Simulation summary

| Crystal | Case | Functional | Remark | Arrhenius activation energy of the reaction from the adsorbed state at 250 °C [eV] | log10 of the rate constant from the adsorbed state in s⁻¹ at 250 °C | Common logarithm of the rate coefficient for the reverse process (per second) at 250 °C | log10 of the reactive sticking coefficient at 250 °C |
|---|---|---|---|---|---|---|---|
| non-crystalline SiO<sub>2</sub> with 4.1 surface OH groups per square nanometer | reaction O-H* + HfCp(OMe)3 → O-Hf(C5H5)(OMe)2* + MeOH (HfCp(OMe)3 = (cyclopentadienyl)trimethoxohafnium) at a full inhibitor layer of (dimethylamino)trimethylsilane (bound by SiMe3(NMe2) + H* → SiC3H9* + C2H7N; 2.8 per nm²), 10 Pa gas pressure, 1.45 nm² cell | transition-state theory on rev-vdW-DF2//r2SCAN+rVV10 | not checked against measurements; one patch of a glass that a learned potential made; the slab has a lower form; with estimated vibrations | 1.41 | -6.4 | 10.4 | -20.2 |